Calculated properties

At the r²SCAN+rVV10 level, an unsupported 2-cation-layer HfO2 (001) slab cleaved from the tetragonal P42/nmc phase (2 O removed from each face of the 25 Å² slab cell with 2 F added for each one, indexed using cell edges of 3.6, 3.6 and 5.2 Å) (remark: not checked against measurements; the film left that phase as it relaxed, and what it became depends on the search) shows an excess stress per face along the cell's 5.04 Å edge (positive if tensile) of 0.38 N/m, an excess stress per face perpendicular to the cell's 5.04 Å edge (positive if tensile) of -2.64 N/m and a magnitude of the shear excess stress per face along the cell's 5.04 Å edge of 0.01 N/m. At the r²SCAN+rVV10 level, a free-standing Hf0.5Zr0.5O2 slab (parent phase: polar orthorhombic Pca21, orientation: (101), cation layers: 8) (polar c axis, alternating Hf and Zr planes, 1×2 supercell, 3 F⁻ adsorbed on the positive surface and 3 O replaced by F on the negative surface per 74 Å² cell) (remark: not checked against measurements; includes the effect of the field from its faces' net charge) shows an excess stress per face along the cell's 5.04 Å edge (positive if tensile) of 1.07 N/m, an excess stress per face perpendicular to the cell's 5.04 Å edge (positive if tensile) of 3.75 N/m and a magnitude of the shear excess stress per face along the cell's 5.04 Å edge of 1.03 N/m.